DFT results

* clean (-111) face of HfO<sub>2</sub> in the monoclinic phase, surface Hf atom (bonded to 6 O, and to O of the adsorbate; 1.3 Å below the adsorbate-free surface's top heavy atom; one of 2 alike) beside intact adsorbed hexafluoroacetylacetone (enol), adsorbed at a surface density of 0.76 × 10¹⁴ per cm²: r2SCAN on r2SCAN+rVV10 geometries (remark: at best metastable, as a reacted form is lower) Bader charge of Hf (ground state) 2.66 e, Bader charge of Hf (with the core hole, counting its charge) 2.81 e, range of the initial-state Hf 4f7/2 shifts over the like atoms (highest less lowest) 0.32 eV
* InGaZnO<sub>4</sub> (amorphous), O atom (bonded to 1 In, 1 Ga and 2 Zn; 3.28 Å from the defect) at interstitial H (charge -1; as H on metal; nearest metals Zn at 1.7 Å, Ga at 1.9 Å, In at 3.0 Å, In at 3.3 Å and Zn at 3.4 Å): HSE06 on r2SCAN geometries (remark: such values missed their lab check; a learned potential made the glass; usually not the lowest form at this charge) quadrupole coupling C_Q of ¹⁷O 3.10 MHz
* Ir(CF<sub>3</sub>C(O)CC(CF<sub>3</sub>)O) fragment adsorbed on the (111) surface of iridium: rev-vdW-DF2 longest C-F bond length within the adsorbate 1.36 Å
* gas-phase fragmentation of the OsS⁻ anion to Os⁻ and atomic S: ωB97M-V//ωB97X-D3(BJ) (remark: not checked against measurements; includes a large, rough spin-orbit shift) dissociation energy at 0 K 5.29 eV
* the aqueous conversion of [TiO(C2O4)(OH)2]²⁻ (square pyramidal, singlet, ligand bound by 2 carboxyl O) to [Ti(C2O4)(OH)4]²⁻ (octahedral, singlet, ligand bound by 2 carboxyl O), balanced by liquid water; ligand, in any protonation state: oxalate: ωB97M-V/SMD//B3LYP-D4 with 12 explicit outer waters and a learned potential's vibrations (remark: not checked against measurements; unsure by about 10 kJ/mol) standard Gibbs energy change at 25 °C 13.0 kJ/mol
* CH3CH2C(C)(O)CHCHC(a) → CH3CH2C(O)CHCHC(a) + C(a) on the rhodium (211) surface: RPBE//rev-vdW-DF2 (remark: not checked against measurements) reaction energy (each species adsorbed separately) -0.59 eV
* adsorbate-free Cu(111) surface, ordered monolayer of the carboxylic acid C5H10O2 (R-COOH → RCOO* + ½ H2, R = butyl), molecular coverage 4.55 nm⁻², 1 per periodic cell: optB88-vdW on rev-vdW-DF2 geometries (remark: not checked against measurements) reaction energy per molecule (from the uncoated surface and the gas, negative if favourable) -1.13 eV
* gas-phase dissociative ionization e⁻ + ZrF4(py) → ZrF3(py)⁺ + F + 2 e⁻, py: pyridine: B2GP-PLYP-D3(BJ)//ωB97X-D3(BJ) (remark: not checked against measurements) thermochemical threshold energy at 0 K 12.11 eV
* Si-doped polar orthorhombic Hf<sub>0.5</sub>Zr<sub>0.5</sub>O<sub>2</sub> (Pca2₁) with Si on 6.25% of cation sites, (001) layer under equibiaxial strain of -2%, one Hf<sub>15</sub>Zr<sub>15</sub>Si<sub>2</sub>O<sub>64</sub> special quasi-random cell, domain-wall-free polarization reversal through the tetragonal phase: r2SCAN+rVV10 volume per cation site (at the transition state) 32.56 Å³, computed band gap (at the transition state) 4.8 eV
* gas-phase reaction HfCpCl3 + Si(NH2)(OSiH3)3 → Hf(NH2)Cl3 + Si(OSiH3)3(cyclo[CHCHCHCHCH]), second reactant: a molecular model of an amino group on oxide; surface modeled: silicon oxynitride: transition-state theory with Eckart tunneling on ωB97M-V//ωB97X-D3(BJ) (remark: not checked against measurements; another of the model's groups binds in the highest saddle, which may lie too low) log10 of the rate constant in cm³ molecule⁻¹ s⁻¹ (100 °C, high-pressure limit) -33.6, log10 of the rate constant in cm³ molecule⁻¹ s⁻¹ (200 °C, high-pressure limit) -30.5, log10 of the rate constant in cm³ molecule⁻¹ s⁻¹ (300 °C, high-pressure limit) -28.4, log10 of the rate constant in cm³ molecule⁻¹ s⁻¹ (400 °C, high-pressure limit) -26.9
* H-covered Si(110) surface, apart from the reacting sites, reaction CH3* + H* → CH4(g) (recombinative desorption) at two top atoms that surface each other across a trough (Ge-CH3 and Ge-H), 1.25 nm² simulation cell: HSE06-D3(BJ)//r2SCAN+rVV10 with a CCSD(T) cluster correction (remark: r2SCAN+rVV10 missed its lab check on barriers; a state with two lone dangling bonds may have a lower, spin-polarized form) activation barrier (from the start of the path) 2.81 eV
* Cr-doped polar orthorhombic ZrO<sub>2</sub> (Pca2₁) with Cr on 6.25% of cation sites and charge-compensating vacancies on 1.56% of O sites, fully relaxed, one Zr<sub>30</sub>Cr<sub>2</sub>O<sub>63</sub> SQS, uniform shift-across (SA) switching path through Pbcm, O passing through the cation planes: r2SCAN+rVV10 volume per cation site (at the transition state) 32.72 Å³, computed band gap (at the transition state) 1.8 eV